Crystal  Symmetry  Case  Method  Remark  Magnetic moment [μB per atom]
SrCaRu2O6  P4/mmm  -  HSE03  doubtful  0.4
CrWN2  R-3m  on the lattice of CrNbN2  LDA  -  0.5